DFT results

GeSi3 (P3m1), at 2 GPa
functional: B3LYP
calculated energy gap: 1.6 eV